Simulation summary

Within r2SCAN+U, BaCu(CO3)F2 in P63/m, no. 176 is found to have a mean combined spin moment of each Cu atom and the polarization it induces of 1 μB.